Simulation summary

At the r2SCAN+D3(BJ) level, Cd substituting for Zn (next to 4 Te) in Hg2Zn2STe3 (space group Cm) (1 in 8) (remark: doubtful: it includes the strain energy of another functional's geometry) shows an energy of substitution of 0.19 eV.

According to DFT-PBEsol, Sr-site Ba (next to 4 Ag and 3 Ga) in Sr2AgGa (space group Amm2) (1/12 substitution) has an energy of substitution of 0.12 eV.

At the DFT-r2SCAN level, Sn-site Ge in In2SnTe (space group I-42d) (1/8 substitution) shows an energy of substitution of 0.03 eV.

According to rev-vdW-DF2, Mn-site Bi in G-phase MnAl12 (1/4 substitution) (remark: doubtful: it includes the strain energy of another functional's geometry) has an energy of substitution of 4.75 eV.

According to DFT-HSE06, Te-site Sb (site 1 of 2) in YSc2In3Te6 (space group C2/m) (1/18 substitution) has an energy of substitution of 1.16 eV.

At the DFT-HSE06 level, B-site Ga in Ca2IrB (space group R3m) (1/13 substitution) (remark: doubtful) shows an energy of substitution of -0.98 eV.

At the r2SCAN+rVV10 level, Ni-site Cu in Sr2NiSi3 (space group Pmm2) (1/4 substitution) shows an energy of substitution of 0.22 eV.

According to MACE-MPA-0 (machine-learned potential), Si substituting for C (site 2 of 2) in TiNbC (space group R3m) (1 in 8) has an energy of substitution of 2.72 eV.

At the DFT-r2SCAN level, vanadium-site Co in A15 V3Pd (1/24 substitution) shows an energy of substitution of 0.50 eV.

At the DFT-r2SCAN level, Mg-site Li in SrMg2In9 (space group P4/mmm) (1/8 substitution) (remark: doubtful) shows an energy of substitution of -0.47 eV.

At the DFT-r2SCAN level, Hf-site Au in dihafnium sulfide (Hf2S) (space group P6_3/mmc) (1/16 substitution) shows an energy of substitution of 1.12 eV.

According to DFT-r2SCAN, Mn-site Cu (next to 8 Mn) in Mn3Co (space group Fm-3m) (1/24 substitution) (remark: doubtful: it includes the strain energy of another functional's geometry) has an energy of substitution of 8.80 eV.